DFT results

orthorhombic ZnPdTi<sub>6</sub> [#53] was studied in r²SCAN+rVV10, where its shear modulus G equals 58 GPa and its Young's modulus E equals 152 GPa.
Within RPBE, a (1 1 1)-oriented cubic RuP surface [#198] is found to have an E<sub>ads</sub>(H) from RPBE of -0.53 eV.
triclinic N<sub>2</sub>H<sub>7</sub>AgAl<sub>2</sub>F<sub>8</sub> [#1] was studied in r2SCAN, where its ΔE<sub>f</sub> equals -2.04 eV atom⁻¹.
Within r²SCAN+rVV10, rhombohedral SnIn<sub>8</sub>Hg<sub>2</sub>Se<sub>3</sub>S<sub>13</sub> [#160] is found to have an average volume per atom of 23.8 Å³ per atom.
orthorhombic W<sub>3</sub>Sc<sub>2</sub>O<sub>12</sub> was studied in HSE06, where its theoretical E<sub>g</sub> (direct) equals 5.87 eV and its bandgap calculated with spin–orbit coupling (SOC) equals 5.76 eV.
hexagonal InScS<sub>2</sub> [#194] was studied in HSE06, where its theoretical E<sub>gap</sub> equals 0.94 eV.
Within r²SCAN+rVV10, Sn(OH)F [P212121] is found to have an energy gain upon hole self-trapping of 0.22 eV and a self-trapped hole level depth of 1.35 eV.
Within the study of a defect (r²SCAN+rVV10, against HSE06's band edges), interstitial H in CuAlTe2 [I-42d] is found to have a defect formation energy E<sub>f</sub> (E<sub>F</sub> at midgap, most favorable chemical potentials) of 1.28 eV.
Within HSE06+D3, triclinic C<sub>12</sub>As<sub>4</sub>N<sub>12</sub>F<sub>31</sub>I [#1] is found to have a net spin moment of 0.00 μB per atom.
rhombohedral BaGeF<sub>6</sub> [#166] was studied in evGW0 from r²SCAN, where its minimum direct band gap (evGW0) equals 11.71 eV.
Within r2SCAN, orthorhombic SnZr<sub>3</sub>O [#63] is found to have an average volume per atom of 18.2 Å³ per atom.
Within r²SCAN, against HSE06's band edges, a chlorine interstitial defect in calcite-type MgCO<sub>3</sub> is found to have an E<sub>A</sub> − E<sub>V</sub> of 2.83 eV and a deepest defect transition level, from the nearer of the VBM and CBM of 2.83 eV.